{"compound": "hexagonal SiC (4H, P6₃mc) containing 7.6×10²⁰ Mn atoms/cm³ in place of 1.56% of the Si atoms", "system": "dopants: neutral and periodic, site: quasi-cubic, neighbors: 4 C, lattice: undoped r2SCAN, site symmetry: 3m, SOC: off", "method": "HSE06 on r2SCAN geometries", "remark": "not checked against measurements; another form is close in energy, and other methods may prefer it", "theoretical mean energy of the third-lowest majority-spin Mn d level in the gap (above the valence band edge) [eV]": 2.05, "theoretical bottom of the third-lowest majority-spin Mn d level in the gap (above the valence band edge) [eV]": 2.02, "theoretical top of the third-lowest majority-spin Mn d level in the gap (above the valence band edge) [eV]": 2.06, "filling of the third-lowest majority-spin Mn d level in the gap [%]": 0.0, "share on Mn of the third-lowest majority-spin Mn d level in the gap [%]": 48}